{"compound": "[NbF5(H2O)2] in water", "system": "pentagonal-bipyramidal geometry, singlet state", "method": "ωB97M-V/SMD//B3LYP-D4 with no outer waters", "energy of the highest occupied molecular orbital [eV]": -12.883, "energy of the lowest unoccupied molecular orbital (which may be diffuse) [eV]": -0.585, "continuum-model energy of solvation [kJ mol⁻¹]": -95.7, "magnitude of the dipole moment [D]": 5.91}
{"compound": "aqueous [RuOF4(OH)]⁻", "system": "octahedral, singlet", "method": "ωB97M-V/SMD//B3LYP-D4 with no outer waters", "energy of the highest occupied molecular orbital [eV]": -11.048, "energy of the lowest unoccupied molecular orbital (which may be diffuse) [eV]": -2.791, "continuum-model energy of solvation [kJ mol⁻¹]": -246.3, "dipole moment (origin at the center of mass) [D]": 6.36}